First-principles data

When the ordered W0.6Mo0.4 (010) surface (Fmmm) (9.0-Å-thick slab) is calculated with DFT (r2SCAN), the E_vac − EF is 4.82 eV.
We ran DFT (r2SCAN) on a Zn-for-In substitution (Zn_In) in ordered In0.5Al0.5N (R3m) (1/7 substitution) and found that its lattice constant a is 3.267 Å, its c-axis length is 16.40 Å, its average distance from the dopant site to its 4 nearest neighbors is 2.014 Å and its ΔV_atom/V_atom is -2.258 %.
When a nanosheet of ordered W0.5Mo0.5S2 (Cm) (2 layers thick) is calculated with PBE+D3(BJ), the cleaving energy is 0.56 J/m2.
We ran DFT (PBEsol) on a (111) film of Sc3Al (about 10 Å thick, with Zr for the outermost Sc) and found that its mean nearest-neighbor separation is 2.965 Å, its separation of the outermost nuclei along the surface normal is 7.464 Å and its nearest-neighbor distance between a substituted site and the rest of the film is 2.946 Å.